formula	symmetry	functional	volume V after geometry optimisation with a machine-learned force field [Å³ per atom]	MLIP formation energy (MLIP-relaxed structures) [eV atom⁻¹]	ML-potential decomposition energy (negative if stable, all structures relaxed with the same potential) [meV atom⁻¹]
Ca5C3Se3	P-1	the learned potential PET-MAD, at its own relaxed structure and not DFT's	21.14	-1.299	95
SrZnO	P-3m1	the learned potential PET-MAD, at its own relaxed structure and not DFT's	23.43	-1.427	585
Cr2SiBi	C2/m	the learned potential PET-OMATPES, at its own relaxed structure and not DFT's	18.17	-0.140	110
AgAl3O5	C2/m	the learned potential PET-MAD, at its own relaxed structure and not DFT's	9.90	-2.744	61
AgLaSb2O5	P21/c	the learned potential PET-MAD, at its own relaxed structure and not DFT's	15.68	-1.913	75
CaGa2GeN4	P3121	the learned potential PET-MAD, at its own relaxed structure and not DFT's	12.23	-0.663	63
LaAlZrO5	Pna21	the learned potential PET-MAD, at its own relaxed structure and not DFT's	15.00	-3.478	196
InTa3N6	I41/amd	the learned potential PET-MAD, at its own relaxed structure and not DFT's	13.11	-0.911	124
Zn4PF5	P4/n	the learned potential PET-MAD, at its own relaxed structure and not DFT's	15.25	-1.854	179
Ag5Al2B3O10	C2	the learned potential PET-MAD, at its own relaxed structure and not DFT's	11.38	-1.790	97
Ca4ZrH10Si4O19	P1	the learned potential PET-MAD, at its own relaxed structure and not DFT's	10.35	-2.393	45
Zn3Ge3N2	P1	the learned potential PET-MAD, at its own relaxed structure and not DFT's	15.21	-0.049	124